Calculated properties

r2SCAN+SOC predicts that WPt8 [I4/mmm] has a mean density of states in a window of roughly ±0.4 eV centred on EF of 0.789 states/eV per atom. r²SCAN predicts that a Sn-on-Al substitution (site 2 of 3) in In2Al3P3As2 [Imm2] (substitution level 1/15) has a unit cell dimension a of 4.062 Å, a b of 4.064 Å, a cell parameter along the c axis of 28.69 Å, an avg. dopant–NN distance (4 neighbors) of 2.572 Å and a relative variation of the volume per atom of 1.112 %.